Calculated properties

PET-OMat-S (machine-learned potential) gives In$_2$AuAgPt$_4$ (No. 123) a G$_H$ of 53.99 GPa, a VRH Young's modulus of 145.4 GPa, an elastic stiffness constant C$_{11}$ of 219.7 GPa, an elastic stiffness constant C$_{12}$ of 116.9 GPa, an elastic stiffness constant C$_{13}$ of 132.1 GPa and an elastic stiffness constant C$_{33}$ of 220.9 GPa.
optB88-vdW gives Al$_5$In$_3$Sb$_8$ (No. 8) a m$_e$* of 0.05 m_e.
As measured, Lu2O3 (cubic, Ia-3) has a band gap of 5.8 eV. r²SCAN predicts that A-type Lu2O3 (P-3m1) has a computed direct band gap of 4.956 eV.
LDA predicts that CuSnO$_2$ (No. 99) has a volume per atom of 14.8 Å³ per atom.
GGA-PBEsol predicts that a free-standing 2D crystal of BiSbTe$_3$ (biaxial strain ε$_∥$ = +1%) has a mean nearest-neighbour distance of 3.048 Å, a height difference Δz between the highest and lowest atoms of 7.354 Å, a shortest bond length from Bi to its first coordination sphere of 3.044 Å and a d$_{max}$ from Bi to its first coordination shell of 3.230 Å.
Experiment gives C (Fd-3m) a bulk modulus of 446 GPa (diamond). MACE-MPA-0 (machine-learned potential) gives diamond (carbon) a K$_0$ of 359 GPa.
PET-MAD-S 1.6 (machine-learned potential) gives HfTi$_2$CN$_2$ (No. 107) (-1.2% biaxial strain parallel to (001)) an E$_{strain}$ of 6.207 meV atom⁻¹ and a ⟨σ$_∥$⟩ (tension positive) of -8.082 GPa.
GGA-PBE gives GaBP$_2$ (No. 115) a computed E$_g$ of 0.34 eV.
WC gives NbZrCN (No. 123) (-0.5% uniaxial deformation along [001]) a volume per atom of 11.5 Å³ per atom.
GGA-PBEsol predicts that SnK$_4$Te$_4$ (No. 215) has a lowest zone-center optical phonon frequency (negative if imaginary) of 20.76 cm-1 and a Δn (n$_e$ − n$_o$) of 0.000.
PBE0 gives AlB$_3$N$_4$ (No. 187) (at 2 gigapascals) a computed direct band gap of 5.700 eV.
GGA-PBEsol predicts that Ti$_2$WHfO$_8$ (No. 21) has a d$_{max}$ from Ti to its first coordination shell of 2.037 Å.
WC predicts that Cu$_7$AgO$_4$ (No. 10) has a volume per atom of 13.2 Å³ per atom.
PET-MAD-S 1.6 (machine-learned potential) gives Al$_2$Mg$_3$N$_4$ (No. 15) (-1.5% uniaxial deformation along [001]) a volume per atom of 10.8 Å³ per atom.
GGA-PBE gives Al$_4$Sb$_2$AsP (No. 111) an aggregate shear-wave velocity V$_S$ of 3.085 km s⁻¹ and a Debye temperature derived from elastic moduli of 344.6 K.
GGA-PBEsol predicts that SnTi$_2$PbO$_6$ (No. 225) has a lowest zone-center optical phonon frequency (negative if imaginary) of -169.1 cm-1.